Computed values

crystal  space group  case  method  remark  axial hyperfine parameter b of ⁹¹Zr (defined by A∥ = a + 2b) [MHz]
monoclinic ZrO2  P21/c  F on O's site, charge 0, spin 1/2, on the O site with 3 Zr at a mean 2.09 Å, about C1 symmetry, nucleus: Zr with 7 O at 2.06 to 2.25 Å, 3.41 Å from the atom with the most spin  PBEsol on HSE06 geometries  hardly checked against measurements for such a metal; the orbital term is left out, and may be large; the isotropic part lacks core polarization  1.48